DFT results

crystal  symmetry  case  functional  result
Hf2CN  P4/mmm  neutral N monovacancy, 32-atom cell  PBE  mean outward shift of the defect site's first shell of neighbours 0.078 Å; largest shift of a host atom 0.082 Å
ZrGeO4  Cmmm  (010) face, 6.8 Å film  HSE06@PBE  calculated band gap 3.6 eV